Calculated properties

scalar-relativistic r²SCAN run on Ti–Cs pair (neutral atoms, isolated), lowest of the calculated electronic states finished: highest occupied orbital energy (1.3 Å apart) = -4.02 eV, highest occupied orbital energy (1.4 Å apart) = -3.52 eV, highest occupied orbital energy (1.5 Å apart) = -2.98 eV, highest occupied orbital energy (1.6 Å apart) = -3.29 eV, highest occupied orbital energy (1.8 Å apart) = -3.02 eV, highest occupied orbital energy (2 Å apart) = -2.89 eV